1. trigonal MgCd2O3 (space group P3m1, #156): r2SCAN (remark: without LO-TO splitting) top zone-centre optical mode 596 1/cm
2. monoclinic MgAuAl4 (space group C2/m, #12): HSE06 compression modulus 82 GPa
3. chalcopyrite MgSiP2 (space group I-42d): LDA heat of formation -0.43 eV per atom
4. B7P4Sb3 (space group R3m): r2SCAN+D3(BJ)-ATM+SOC calculated energy band gap 0.18 eV
5. trigonal Ta2Nb2CN (space group P-3m1, #164): r2SCAN heat of formation -0.83 eV per atom
6. cubic Nb2TaMo (space group Fm-3m, #225): optB86b-vdW average volume per atom 17.2 Å3/atom
7. Ti2W4CN5 (space group P3m1): PET-OMat-S (machine-learned potential) min. optical phonon freq. at Γ (imag. as negative) 55.67 1/cm
8. MnCoPtNi (space group Pmmm), -0.75% biaxial strain in the (001) plane: r2SCAN magnetization M 1.71 μ_B/atom
9. Hg3STe2 (space group Cmc21): PBEsol elastic Debye temperature θD 142.0 K
10. orthorhombic TiTaRe2 (space group Pmmm, #47): PBEsol (remark: without LO-TO splitting) top zone-centre optical mode 334 1/cm
11. SrZnPt2Sn (space group I-4m2): r2SCAN c-axis resistivity scaling figure of merit (ρ0λ) 17.25 10⁻¹⁶ Ω m²
12. MnFeCoSn (space group Pmmm): HSE06 (remark: doubtful: it relaxed to a cell whose proportions differ from the given one's by over 8%) heat of formation -0.14 eV per atom